As1 Lu1 O1 Zn1 (No. 129) / PBEsol / Debye characteristic temperature from elastic data 281.7 K